compound, functional, energy relative to the P63/m structure [meV/atom]
γ-silicon nitride, AM05, 18.62